Simulation summary

## Ni6MnAs [#123]
r2SCAN results
site moments (Mn): 3.57 μB
site moments (As): 0.04 μB

## CoMn2Si [#47]
r2SCAN results
site moments (Co): 1.40 μB
site moments (Si): 0.04 μB

## Co3FeSe4 [Cm]
r2SCAN results
site moments (Fe): 3.14 μB

## MgTi2Se4 [C2/m]
r2SCAN results
site moments (Ti): 0.81 μB

## ScCmO4 [#123]
r2SCAN results
site moments (Cm): 5.47 μB
site moments (O): -0.24 μB

## C22H24CoN4O8 [#2]
r2SCAN+rVV10 results
site moments (Co): 2.60 μB

## Ga5Mn2Nb [#139]
r2SCAN results
site moments (Nb): -0.13 μB
site moments (Mn): 3.09 μB

## Ca5Zn2Al [I4/mcm]
r2SCAN results
site moments (Al): 0.11 μB

## PtIrMnTa [#47]
r2SCAN results
site moments (Ta): -0.42 μB
site moments (Mn): 3.36 μB
site moments (Ir): 0.11 μB
site moments (Pt): 0.05 μB

## Pd3Ti2 [#12]
r2SCAN results
site moments (Ti): 0.48 μB

## Zn2KCs3F9 [#164]
r2SCAN results
site moments (Zn): 0.15 μB

## ZnRbFr2F6 [#225]
r2SCAN results
site moments (Zn): 0.27 μB
site moments (F): 0.12 μB

## RhNi3Cs2F12 [#166]
r2SCAN+U results
site moments (Ni): 1.63 μB
site moments (Rh): -0.24 μB

## perovskite RhCaO3 [#62]
r2SCAN results
site moments (Rh): 0.50 μB

## Sc3Co8Sn [P3m1]
r2SCAN results
site moments (Sn): 0.05 μB

## SnEuCs2Cl6 [#225]
r2SCAN+rVV10 results
site moments (Eu): 6.82 μB

## IrFeTi4 [#123]
r2SCAN results
site moments (Fe): 0.81 μB

## PuZnBa2S5 [#36]
r2SCAN+rVV10 results
site moments (Pu): 4.01 μB

## CrMn2Tl3Se6 [#12]
r2SCAN results
site moments (Mn): 4.07 μB
site moments (Cr): 3.03 μB

## AlCuNi2 [#225]
r2SCAN results
site moments (Ni): 0.17 μB

## Ni6CoFe [#123]
r2SCAN results
site moments (Fe): 3.17 μB
site moments (Co): 2.09 μB

## Ni7Hf4Ge6 [#229]
r2SCAN results
site moments (Hf): 0.09 μB

## MnTa2Se5 [Cmcm]
r2SCAN+rVV10 results
site moments (Mn): 3.61 μB
site moments (Ta): -0.28 μB

## Rb5Te2I2 [#64]
r2SCAN+rVV10 results
site moments (Te): 0.34 μB